Within B3LYP-D4/C-PCM, the second intermediate in the aqueous cleavage of the Al-O bond of Al(OH)F(H2O)-OAl(OH)2(H2O) (a cluster model of Al2O3) by HF2⁻ (3 further explicit waters, etchant at 1 mol/L, a path on which the metal first binds the new group; at this point: with the bond whole and a new group other than water on the metal) is found to have an Al–O(leaving group) distance of 1.948 Å. the gas-phase reaction Al(CH3CH(CH3)O)(CH3)2 + SiH3OH → Al(OSiH3)(CH3)2 + CH3CH(CH3)OH (second reactant: a molecular model of a lone silanol, in its smallest model; surface modeled: silica) was studied in ωB97X-D3(BJ), where its length of the newly formed Al–O bond in the first product equals 1.70 Å, its Mayer bond index for the Al-O bond formed in the first product equals 1.10, its partial atomic charge (Hirshfeld) on Al in product 1 equals 0.65 e, its H-O bond length in the second product (bond formed by the reaction) equals 0.96 Å and its MBO(H–O) for the new bond in the second product equals 0.98. Within ωB97X-D3(BJ), gaseous Al(OH2)⁻ (singlet, rearranged, anion of: aquaaluminium) is found to have a d(Al–O) of 1.793 Å. the first intermediate in the aqueous cleavage of the Al-O bond of Al(OH)2(H2O)-OSi(OH)3 (a cluster model of a silicate of Al) by H2PO4⁻ (3 further explicit waters, etchant at 1 mol/L, a path on which the metal first binds the new group; at this point: with the bond whole and a new group other than water on the metal) was studied in B3LYP-D4/C-PCM, where its Al–O(leaving group) distance equals 1.744 Å. Within B3LYP-D4/C-PCM, the first transition state in the aqueous cleavage of the Al-O bond of Al(OH)2(H2O)-OSi(OH)3 (a cluster model of a silicate of Al) by HCl (3 further explicit waters, etchant at 1 mol/L, its parts already together, a path on which the metal first binds the new group; at this point: Al-Cl forms) is found to have an Al–O(leaving group) distance of 1.731 Å, an imaginary-mode frequency ν_i (magnitude) of 78 cm^-1, an interatomic distance r(Al-Cl) for the developing bond of 2.929 Å and an angle between the forming bond and the leaving-group bond of 86 deg. the first transition state for Al–O bond cleavage in Al(OH)2(H2O)-OAl(OH)2(H2O) (Al2O3 cluster model) by H2SO4 in water (3 further explicit waters, etchant at 1 mol/L, its parts already together, a path on which the metal first binds the new group; at this point: Al-O forms) was studied in B3LYP-D4/C-PCM, where its Al–O(leaving group) distance equals 1.843 Å, its imaginary-mode frequency ν_i (magnitude) equals 76 cm^-1, its interatomic distance r(Al-O) for the developing bond equals 3.024 Å and its angle between the forming bond and the leaving-group bond equals 84 deg. gaseous Al(dmae)⁺ (doublet, cation of: (2-dimethylaminoethoxo)aluminium) was studied in ωB97X-D3(BJ), where its d(Al–O) equals 1.691 Å, its d(Al–N) equals 1.987 Å and its N–Al–O angle equals 93 deg. Within B3LYP-D4/C-PCM, the second intermediate in the aqueous cleavage of the Al-O bond of Al(OH)2(H2O)-OSi(OH)3 (a cluster model of a silicate of Al) by HF2⁻ with NH4⁺ (3 further explicit waters, etchant at 1 mol/L, its parts already together, a path on which the metal first binds the new group; at this point: with the bond whole and a new group other than water on the metal) is found to have an Al–O(leaving group) distance of 1.727 Å. the product complex of the gas-phase ligand exchange Ir(acac)(CO)2 + AlH3 → IrH(CO)2 + AlH2(acac) (singlet; acac: acetylacetonate) was studied in ωB97X-D3(BJ), where its Al–O separation for the bond created by the reaction equals 1.82 Å and its bond order (Mayer) of the Al–O bond formed on going from reactants to products equals 0.73. Within PBE0-D3(BJ), gaseous Al(acac)I2 (acac: acetylacetonate) is found to have an Al-L bond length (L = O donor atom, central Al) of 1.801 Å, an Al-L bond length (L = I donor atom, central Al) of 2.486 Å, an IAO charge on the central Al of 0.86 e and a Bader charge on the central Al of 2.39 e. Within ωB97X-D3(BJ), the gas-phase ligand exchange Al(CH3CH(CH3)O)(CH3)2 + Si2H6 → AlH(CH3)2 + CH3CH(CH3)OSiH2SiH3 is found to have a length of the reacting Al–O bond in the first reactant of 1.70 Å, a first-reactant Mayer bond order for the Al–O bond that undergoes reaction of 1.14, an Al partial charge in the first reactant (Hirshfeld scheme) of 0.61 e, a d(Si–H) of the reacting bond in the second reactant of 1.49 Å, a Si-H Mayer BO (reacting bond, reactant 2) of 0.95 and a q_Hirshfeld(Si) at the reaction site in reactant 2 of 0.2 e. Within B3LYP-D4/C-PCM, the transition state in the aqueous cleavage of the Al-O bond of [Al(OH)3-OSi(OH)3]⁻ (a cluster model of a silicate of Al) by water (3 further explicit waters, in pure water, hydrolysis; at this point: Al-O breaks and 2 H transfers) is found to have an Al–O(leaving group) distance of 2.024 Å and an imaginary-mode frequency ν_i (magnitude) of 1225 cm^-1.